DFT (PBEsol) predicts that Ag2GeHgS3Se (No. 8) (remark: without LO-TO splitting) has a highest-frequency Γ mode without LO–TO splitting of 358 cm⁻¹.

Stillinger-Weber (force field) gives Hg8S6SeTe (No. 160) (remark: without LO-TO splitting) a highest-frequency Γ mode without LO–TO splitting of 344 cm⁻¹.

DFT (PBEsol) predicts that B2PSb (No. 115) (remark: without LO-TO splitting) has a highest-frequency Γ mode without LO–TO splitting of 704 cm⁻¹.

r2SCAN meta-GGA predicts that Au2Ga2SeTe3 (No. 5) (-1.2% equibiaxial strain in (001)) (remark: without LO-TO splitting) has a highest-frequency Γ mode without LO–TO splitting of 221 cm⁻¹.